Computed values

Within PBEsol, CaSeO4 (I-4) is found to have a V/N of 25.3 A^3/atom.

Within vdW-DF2, Ag₂Si (No. 129) is found to have a V/N of 20.3 A^3/atom.